DFT results

[GFN1-xTB (tight binding)] GeSi10C (space group P3m1), biaxially strained by +1.5% in the (11-20) plane: average volume per atom = 20.6 A^3/atom
[r2SCAN] silver aluminum telluride (space group Pmn2_1), biaxially strained by +0.8% in the (100) plane (remark: without LO-TO splitting): highest phonon wavenumber at q = 0 (without LO–TO splitting) = 356 1/cm
[PBEsol] CsRbLi2HfSe4 (space group P2): bulk elastic modulus = 17 GPa
[WC] SrPb4 (space group I4/mmm): density of states within about 0.2 eV of the Fermi energy = 0.405 states/eV per atom